r2SCAN-D4//PBE0-D3(BJ) run on the gas-phase reaction Ni(dmamp)2 + H2 → NiH(dmamp) + Hdmamp, dmamp: 1-dimethylamino-2-methyl-2-propoxo (remark: not checked against measurements; the saddle lies below the separated products; a ground state's spin is unsure; the program warned about an electronic state; the products need a change of spin; oxidative addition wasn't searched) finished: one-step activation enthalpy at 298 K relative to the separated reactants = 122.6 kJ mol⁻¹
PW6B95-D3(BJ)//ωB97X-D3(BJ) run on vapor-phase conversion of Ir(CH2CHCH2)(CO)2 into IrH(CH2CHCH2)(SiHCl2)(CO)2 via SiH2Cl2 oxidative addition (remark: the same calculation in ωB97M-V missed its lab check on activation energies) finished: ΔH‡(298 K) relative to separated reactants on the singlet surface = -2.8 kJ mol⁻¹
ωB97M-V//ωB97X-D3(BJ) run on the gas-phase silylation Pt(MeCp)(CH3)3 + SiH4 → Pt(SiH3)(CH3)3 + MeCpH, MeCpH: 1-methylcyclopentadiene (remark: not checked against measurements) finished: ΔH‡(298 K) relative to separated reactants on the singlet surface = 144.5 kJ mol⁻¹
PBE0-D3(BJ) run on gas-phase reaction Al(dmap)I2 → Al(CH3N(CH2)CH2CH(CH3)O)I + HI, dmap: 1-dimethylamino-2-propoxide (remark: the same calculation in ωB97M-V missed its lab check on main-group barriers; the saddle lies below the separated products; a bond opens before this saddle, over an unknown barrier) finished: enthalpy barrier at 298 K for one step = 263.3 kJ mol⁻¹, activation entropy at 298 K and 1 bar (one step) = -4 J/(mol K)
ωB97M-V//PBE0-D3(BJ) run on gas-phase reaction Ge(NEt2)2 → GeH(NEt2) + EtN=CHMe (remark: not checked against measurements) finished: one-step enthalpic barrier at 298 K = 134.9 kJ mol⁻¹, single-step Gibbs free energy barrier at 298 K and 1 bar = 135 kJ mol⁻¹, single-step Gibbs free energy barrier at 500 K and 1 bar = 134 kJ mol⁻¹, single-step Gibbs free energy barrier at 700 K and 1 bar = 134 kJ mol⁻¹
ωB97M-V//PBE0-D3(BJ) run on gas-phase reaction TeHCl → Te + HCl (remark: not checked against measurements; spin-contaminated; the products need a change of spin) finished: one-step enthalpic barrier at 298 K = 163.1 kJ mol⁻¹, single-step Gibbs free energy barrier at 298 K and 1 bar = 163 kJ mol⁻¹, single-step Gibbs free energy barrier at 500 K and 1 bar = 163 kJ mol⁻¹, single-step Gibbs free energy barrier at 700 K and 1 bar = 164 kJ mol⁻¹
CCSD(T)//PBE0-D3(BJ) run on gas-phase reaction Si(tBu)(OMe)3 → SiH(OMe)3 + Me2C=CH2 (remark: not checked against measurements) finished: one-step enthalpic barrier at 298 K = 345.4 kJ mol⁻¹
PBE0-D3(BJ) run on the gas-phase reaction GaH2Et → GaH3 + C2H4 (remark: the same calculation in ωB97M-V missed its lab check) finished: one-step enthalpic barrier at 298 K = 130.9 kJ mol⁻¹, entropy of activation at 298 K and 1 bar (one step) = -21 J/(mol K)
ωB97M-V//PBE0-D3(BJ) run on gas-phase reaction Zr(NEt2)4 → ZrH(NEt2)3 + EtN=CHMe (remark: not checked against measurements; the saddle lies below the separated products) finished: one-step enthalpic barrier at 298 K = 157.5 kJ mol⁻¹, single-step Gibbs free energy barrier at 298 K and 1 bar = 163 kJ mol⁻¹, single-step Gibbs free energy barrier at 500 K and 1 bar = 164 kJ mol⁻¹, single-step Gibbs free energy barrier at 700 K and 1 bar = 165 kJ mol⁻¹
PW6B95-D3(BJ)//ωB97X-D3(BJ) run on formation of RuO2(HCOO)(OH) from RuO4 and HCHO via gas-phase addition (remark: not checked against measurements; spin-contaminated; part of the path wasn't followed, so the barrier may be higher) finished: ΔH‡(298 K) relative to separated reactants on the singlet surface = 35.8 kJ mol⁻¹
ωB97M-V//ωB97X-D3(BJ) run on the gas-phase reaction HfI4 + C6H5OH → Hf(OC6H5)I3 + HI, second reactant: a molecular model of a phenolic hydroxyl; surface modeled: an oxidised carbon mask, or a resist (remark: not checked against measurements) finished: ΔH‡(298 K) relative to separated reactants on the singlet surface = 9.6 kJ mol⁻¹
r2SCAN-D4//ωB97X-D3(BJ) run on gas-phase ligand exchange MoH2Cp2 + Al(CH3)2Cl → MoHCp2Cl + AlH(CH3)2 (remark: not checked against measurements; the saddle lies below the separated products) finished: ΔH‡(298 K) relative to separated reactants on the singlet surface = 85.7 kJ mol⁻¹
PBE0-D3(BJ)//ωB97X-D3(BJ) run on the gas-phase protolysis TiF4 + HCOOH → Ti(HCOO)F3 + HF (remark: the same calculation in ωB97M-V missed its lab check on activation energies; the saddle lies below the separated products) finished: ΔH‡(298 K) relative to separated reactants on the singlet surface = 29.8 kJ mol⁻¹
ωB97M-V//PBE0-D3(BJ) run on gas-phase reaction B(OMe)3 + H2O → B(OH)(OMe)2 + MeOH (remark: not checked against measurements; the barrier from the reactants' complex may be much higher) finished: one-step activation enthalpy at 298 K relative to the separated reactants = 91.2 kJ mol⁻¹, ΔG‡ (298 K, 1 bar), one step, relative to separated reactants = 134 kJ mol⁻¹, ΔG‡ (500 K, 1 bar), one step, relative to separated reactants = 164 kJ mol⁻¹, ΔG‡ (700 K, 1 bar), one step, relative to separated reactants = 193 kJ mol⁻¹
CCSD(T)//PBE0-D3(BJ) run on gas-phase reaction TaO(OiPr)3 → TaO(OH)(OiPr)2 + propene (remark: not checked against measurements) finished: one-step enthalpic barrier at 298 K = 247.3 kJ mol⁻¹
ωB97M-V//PBE0-D3(BJ) run on gas-phase reaction GeMe3(OEt) → GeMe3(OH) + C2H4 (remark: not checked against measurements) finished: one-step enthalpic barrier at 298 K = 262.9 kJ mol⁻¹, single-step Gibbs free energy barrier at 298 K and 1 bar = 261 kJ mol⁻¹, single-step Gibbs free energy barrier at 500 K and 1 bar = 260 kJ mol⁻¹, single-step Gibbs free energy barrier at 700 K and 1 bar = 258 kJ mol⁻¹
r2SCAN-D4//ωB97X-D3(BJ) run on vapor-phase conversion of TiI4 to Ti(N(CH3)2)I3 by ligand exchange with SiH3N(CH3)2 (byproduct SiH3I) (remark: not checked against measurements) finished: ΔH‡(298 K) relative to separated reactants on the singlet surface = 64.3 kJ mol⁻¹
r2SCAN-D4//PBE0-D3(BJ) run on gas-phase reaction Si(CH3)3(OCH(CH2N(CH3)2)(CH3)) → CH3N(CH3)CH2CHCH2 + Si(CH3)3(OH) (remark: the same calculation in ωB97M-V missed its lab check on main-group barriers) finished: enthalpy barrier at 298 K for one step = 239.1 kJ mol⁻¹
ωB97M-V//PBE0-D3(BJ) run on gas-phase reaction WHBr3 → WBr2 + HBr (remark: not checked against measurements; spin-contaminated; the products need a change of spin) finished: one-step enthalpic barrier at 298 K = 297.4 kJ mol⁻¹, single-step Gibbs free energy barrier at 298 K and 1 bar = 290 kJ mol⁻¹, single-step Gibbs free energy barrier at 500 K and 1 bar = 286 kJ mol⁻¹, single-step Gibbs free energy barrier at 700 K and 1 bar = 282 kJ mol⁻¹
PW6B95-D3(BJ)//ωB97X-D3(BJ) run on gas-phase reaction CH3CH2SH + cyclo[OSiH2OSiH2OSiH2] → CH3CH2SSiH2OSiH2OSiH2OH, second reactant: a molecular model of a siloxane ring of three Si; surface modeled: silica (remark: not checked against measurements) finished: ΔH‡(298 K) relative to separated reactants on the singlet surface = 125.5 kJ mol⁻¹
PW6B95-D3(BJ)//ωB97X-D3(BJ) run on ligand redistribution ZrCl4(g) + Zn(C2H5)2(g) → Zr(C2H5)Cl3(g) + Zn(C2H5)Cl(g) (remark: not checked against measurements; the saddle lies below the separated products) finished: ΔH‡(298 K) relative to separated reactants on the singlet surface = -24.5 kJ mol⁻¹
ωB97M(2)//PBE0-D3(BJ) run on the gas-phase reaction Al(C2H5)2Cl → AlH(C2H5)Cl + C2H4 (remark: the same calculation in ωB97M-V missed its lab check on main-group barriers) finished: enthalpy barrier at 298 K for one step = 144.2 kJ mol⁻¹
ωB97M-V//PBE0-D3(BJ) run on the gas-phase reaction PH2Me → PH + CH4 (remark: not checked against measurements; the program warned about an electronic state; the products need a change of spin) finished: one-step enthalpic barrier at 298 K = 258.0 kJ mol⁻¹, single-step Gibbs free energy barrier at 298 K and 1 bar = 253 kJ mol⁻¹, single-step Gibbs free energy barrier at 500 K and 1 bar = 250 kJ mol⁻¹, single-step Gibbs free energy barrier at 700 K and 1 bar = 247 kJ mol⁻¹
r2SCAN-D4//ωB97M-V run on gas-phase reaction BH2(OMe) → BH3 + HCHO (remark: not checked against measurements; the saddle lies below the separated products) finished: one-step enthalpic barrier at 298 K = 229.7 kJ mol⁻¹
CCSD(T)//PBE0-D3(BJ) run on gas-phase reaction CH3CH(CH3)NC(CH3)NC(CH3)CH3 → CH3C(CH3)NC(CH3)NH + CH3CHCH2 (remark: the same calculation in ωB97M-V missed its lab check on main-group barriers) finished: enthalpy barrier at 298 K for one step = 275.2 kJ mol⁻¹
r2SCAN+rVV10//PBE0-D3(BJ) run on gas-phase reaction Al(C2H5)2(dmap) → Al(CH3N(CH2)CH2CH(CH3)O)(C2H5) + C2H6, dmap: 1-dimethylamino-2-propoxide (remark: the same calculation in ωB97M-V missed its lab check on main-group barriers) finished: enthalpy barrier at 298 K for one step = 205.6 kJ mol⁻¹
CCSD(T)//PBE0-D3(BJ) run on gas-phase reaction Al(N(CH3)2)2(EtCp) → Al(cyclo[C(CHCH3)CHCHCHCH])(N(CH3)2) + HN(CH3)2 (remark: the same calculation in ωB97M-V missed its lab check on main-group barriers; the saddle lies below the separated products) finished: enthalpy barrier at 298 K for one step = 150.7 kJ mol⁻¹
ωB97M-V//ωB97X-D3(BJ) run on abstraction Al(C2H5)3(g) + OH(g) → Al(C2H4)(C2H5)2(g) + H2O(g) (remark: this method missed its lab check on activation energies; the saddle lies below the separated products) finished: activation enthalpy at 298 K relative to the separated reactants on the doublet surface = -166.5 kJ mol⁻¹
PW6B95-D3(BJ)//ωB97X-D3(BJ) run on ligand redistribution NbBr5(g) + SiH2Cl2(g) → NbBr4Cl(g) + SiH2BrCl(g) (remark: not checked against measurements) finished: ΔH‡(298 K) relative to separated reactants on the singlet surface = 59.2 kJ mol⁻¹
PBE0-D3(BJ)//ωB97X-D3(BJ) run on the gas-phase ligand exchange SiCl4 + Si2H6 → SiHCl3 + SiH3SiH2Cl (remark: not checked against measurements) finished: ΔH‡(298 K) relative to separated reactants on the singlet surface = 162.9 kJ mol⁻¹
ωB97M-V//ωB97X-D3(BJ) run on gas-phase ligand redistribution reaction Si(CH3)3(N(CH3)2) + BH3 → SiH(CH3)2(N(CH3)2) + BH2CH3 (remark: not checked against measurements) finished: ΔH‡(298 K) relative to separated reactants on the singlet surface = 32.5 kJ mol⁻¹
r2SCAN-D4//ωB97X-D3(BJ) run on gas-phase reaction Si(CH3)2(N(CH3)2)2 + SiH3OH → Si(CH3)2(OSiH3)(N(CH3)2) + HN(CH3)2, second reactant: a molecular model of a lone silanol, in its smallest model; surface modeled: silica (remark: not checked against measurements; part of the path wasn't followed, so the barrier may be higher) finished: ΔH‡(298 K) relative to separated reactants on the singlet surface = 38.9 kJ mol⁻¹